Simulation summary

Rb2TiBr6 in Fm-3m was studied in DFT (PBEsol), where its incompressibility equals 14 GPa.
The (100) face of YBiSe in P4/nmm (10.6 Å thin film) was studied in AM05 (remark: doubtful), where its near-Fermi-level density of states (DOS, window half-width ≈ 0.2 eV) equals 0.391 states/eV per atom.
Within HSE06 hybrid DFT, Ag2IrCu21 in P2/m is found to have a calculated band-gap energy of 0.00 eV.
RbWCl6 in R-3m was studied in MS-PBEl, where its near-Fermi-level density of states (DOS, window half-width ≈ 0.2 eV) equals 1.365 states/eV per atom.
Within DFT (PBEsol), YCu4 in I4/mmm is found to have a formation energy per atom of -0.12 eV/atom.
Within r2SCAN+rVV10, In7NiSe8 in Cm (middle pair) is found to have a shortest Ni···Ni pair distance d_min of 4.012 Å.
PbSn3Se4 in Cmmm was studied in r2SCAN meta-GGA, where its a-axis lattice constant equals 8.576 Å, its b-axis lattice constant equals 12.12 Å and its cell parameter along the c axis equals 4.285 Å.
A neutral tin-site vacancy in Cu3Sn in I4/mmm (periodic cell with 32 atoms) was studied in HISS (remark: doubtful), where its near-Fermi-level density of states (DOS, window half-width ≈ 0.4 eV) equals 0.162 states/eV per atom.
Within optPBE-vdW, ZrTi2PdNi3P4 in Pm is found to have a near-Fermi-level density of states (DOS, window half-width ≈ 0.4 eV) of 0.454 states/eV per atom.
Within MACE-MPA-0 (machine-learned potential), Ni2Pd2Au3In2 in Cm is found to have a volume of 16.3 A^3/atom.
Within PET-OMat-S (machine-learned potential), the (001) surface of rock-salt YS in Fm-3m (16.4 Å film) is found to have a specific surface energy of 0.44 J m-2.
Within HSE06 hybrid DFT, NiSn4Sb5 in Fmmm is found to have a calculated band-gap energy of 0.00 eV.
Within HSE12, aluminum-site nickel in Ti4AlC3 in P63/mmc (dopant: Ni, 25%) is found to have a near-Fermi-level density of states (DOS, window half-width ≈ 0.4 eV) of 0.207 states/eV per atom.
The (100) face of TaMnPt2 in I4/mmm (3.9 Å thin film) was studied in BEEF-vdW, where its spin polarization P close to the Fermi level equals -11.66 % and its largest atomic spin magnetic moment equals 3.932 Bohr magnetons.
The (010) face of ordered Ga0.5Al0.5N in Pna21 (9.4 Å thin film) was studied in r2SCAN meta-GGA, where its electron affinity χ equals 3.16 eV.
The (100) face of GaAl2As3 in Pmn21 (4.0 Å thin film) was studied in PET-OMAD-S (machine-learned potential), where its specific surface energy equals 0.64 J m-2.
Cd3Zn3S4Se2 in C2 was studied in r2SCAN+SOC, where its hole conductivity effective mass (directional harmonic mean) equals 0.367 m0.
Al2Mo5 in R-3m was studied in r2SCAN meta-GGA, where its near-Fermi-level density of states (DOS, window half-width ≈ 0.4 eV) equals 0.765 states/eV per atom.
Within DFT-LDA, the (0001) face of Sc4HfAl2 in R-3m (21.8 Å thin film) (remark: doubtful: it includes the strain energy of another functional's geometry) is found to have a specific surface energy of 1.35 J m-2.
Ti5TaIn4 in P4/mmm was studied in DFT (PBEsol), where its minimum optical phonon frequency ω_min at the Γ point (imaginary modes negative) equals 46.66 cm^-1.
The (110) face of Zr2Ag3 in I4/mmm (4.7 Å thin film) was studied in v2-sregTM, where its vacuum work function equals 4.03 eV.
Within DFT-LDA, the (101) face of Tl2SeCl2Br4 in I4/m (11.6 Å thin film) (remark: doubtful: it includes the strain energy of another functional's geometry) is found to have a specific surface energy of 0.15 J m-2.
Within r2SCAN+SOC, lanthanum-site barium in LaIn2Sn in P4/mmm (1 out of 8) is found to have an energy of substitution of 1.02 eV.
Within rev-vdW-DF2, the (010) face of ordered Ga0.2Al0.8P0.4Sb0.6 in Cm (4.2 Å thin film) is found to have a VBM depth below vacuum of 5.43 eV.